First-principles data

Crystal, Symmetry, Theory, Remark, E_f [eV per atom]
ordered YSc0.5In0.5N2, R-3m, PET-OMAD-S (machine-learned potential), -, -1.40
Si2Ge5C, P-42m, DFT (PBE), -, 0.31
Zr3CN2, Immm, optB88-vdW, doubtful: it includes the strain energy of another functional's geometry, -1.86
TiPtSi2 (titanium platinum silicide), P21/m, PET-OMAD-S (machine-learned potential), -, -0.64